Calculated properties

1. clean W(110), H2 adsorbed on a full inhibitor layer of butyl(dimethylamino)dimethylsilane (bound by SiMe2(nBu)(NMe2) → SiC8H20N* + ½ H2; 2.0 per nm²), surface cell area 1.48 nm²: transition-state theory on optB88-vdW//r2SCAN+rVV10 (remark: r2SCAN+rVV10 missed its lab check on layers' densities and losses) Arrhenius parameter Ea of molecular desorption at 250 °C 0.03 eV, base-10 logarithm of the rate constant for desorption of the intact molecule in s⁻¹ at 150 °C 10.7, base-10 logarithm of the rate constant for desorption of the intact molecule in s⁻¹ at 250 °C 10.8, base-10 logarithm of the rate constant for desorption of the intact molecule in s⁻¹ at 350 °C 10.8, base-10 logarithm of the rate constant for desorption of the intact molecule in s⁻¹ at 450 °C 10.8
2. amorphous HfO2 surface bearing 6.7 OH groups per nm², reaction O-H* + HfCpCl3 → O-HfCl3* + CpH (HfCpCl3 = trichloro(cyclopentadienyl)hafnium) at a full inhibitor layer of acetylacetone (enol) (bound by Hacac + OH* → C5H7O2* + H2O; 3.3 per nm²), surface cell area 1.19 nm²: ωB97M-V//r2SCAN+rVV10 (remark: not checked against measurements; a surface atom is drawn up, over an unknown barrier; an unconfirmed saddle; one patch of a glass that a learned potential made) ETS relative to the separated reactants 1.72 eV, inhibitor-induced shift in transition-state energy (inhibited minus uninhibited surface, each at its best site) 2.85 eV
3. TiN(111) surface with a full O monolayer at bulk-continuation N sites, one in three O present as O-H, H2O adsorbed on a full inhibitor layer of trimethoxy(propyl)silane (bound by Si(nPr)(OMe)3 + H* → SiC5H13O2* + CH4O; 1.8 per nm²), 1.62 nm² periodic slab, gas held at 10 Pa: transition-state theory on optB88-vdW//r2SCAN+rVV10 (remark: r2SCAN+rVV10 missed its lab check on layers' densities and losses) log10 θeq of the intact molecule at 250 °C, neglecting reactions -4.9
4. amorphous SiO2 surface bearing 4.1 OH groups per nm², bis(cyclopentadienyl)nickel adsorbed, 1.45 nm² periodic slab, gas held at 10 Pa: transition-state theory on rev-vdW-DF2//r2SCAN+rVV10 (remark: not checked against measurements; one patch of a glass that a learned potential made; the slab has a lower form) log10 θeq of the intact molecule at 250 °C, neglecting reactions -5.8
5. bare Cu(111), reaction RuCpEt(CO)2 → Ru(C5H5)Et(CO)* + CO* (RuCpEt(CO)2 = dicarbonyl(cyclopentadienyl)(ethyl)ruthenium) at a full inhibitor layer of aniline (bound by aniline → C6H6N* + ½ H2; 5.4 per nm²), less one molecule per cell,, 1.48 nm² cell: optB88-vdW//r2SCAN+rVV10 (remark: not checked against measurements; a lower path may exist; a surface atom is drawn up, over an unknown barrier; from a constrained structure, not a true saddle; the inhibitors move aside, over an unknown barrier) ETS relative to the separated reactants 2.65 eV, ΔE‡ (from the adsorbed state) 3.39 eV, inhibitor-induced shift in transition-state energy (inhibited minus uninhibited surface, each at its best site) 2.88 eV